Simulation summary

Ba6Sc2W3O18 [R-3m], electrons
functional: r²SCAN with spin–orbit coupling
thermopower S with 1e+18 carriers/cm³ at 300 K: -718 uV/K
thermopower S with 1e+19 carriers/cm³ at 300 K: -520 uV/K
thermopower S with 1e+20 carriers/cm³ at 300 K: -326 uV/K
thermopower S with 1e+21 carriers/cm³ at 300 K: -135 uV/K

hexagonal AgAuIn$_{2}$O$_{4}$ [P$\bar{6}$m2], conduction electrons
functional: r²SCAN with spin–orbit coupling
remark: The undoped crystal's own electrons and holes change the coefficient by 10 μV/K or more up to 10²⁰ per cm³ at 300 K, up to 10²⁰ at 600 K and up to 10²⁰ at 900 K, and the second set's often at heavier doping and lower temperature too. Those values, of which some even have their sign reversed, hang on the overlap, and on giving electrons and holes the same relaxation time. r2SCAN can close a real gap. HSE06 gives these bands a gap of 0.59 eV
thermopower S with 1e+18 carriers/cm³ at 300 K: 62 uV/K
thermopower S with 1e+19 carriers/cm³ at 300 K: 53 uV/K
thermopower S with 1e+20 carriers/cm³ at 300 K: -35 uV/K